Computed values

[DFT (r2SCAN)] SrNd3Te4 (Pm-3m): mean atomic volume = 33.1 A^3/atom
[DFT (PBEsol)] LiLa2O3 (Immm): mean atomic volume = 14.0 A^3/atom